Simulation summary

formula  space group  theory  result
Cd3Zn3S5Se  P3m1  DFT (PBEsol)  hole effective mass (harmonic mean over directions) 0.338 m0; G_VRH 22.69 GPa; E_VRH 61.06 GPa; C11 95.12 GPa; C12 51.25 GPa
SrAg2Se2  P-3m1  SCAN  hole effective mass (harmonic mean over directions) 0.296 m0
HfSi5C6  R3  r2SCAN meta-GGA  hole effective mass (harmonic mean over directions) 1.064 m0
ScSbO4  Cmmm  DFT (PBEsol)  hole effective mass (harmonic mean over directions) 1.632 m0; G_VRH 91.99 GPa; E_VRH 236.4 GPa; Hill-averaged Poisson ratio 0.285; speed of sound (longitudinal, polycrystalline) 7.555 km/s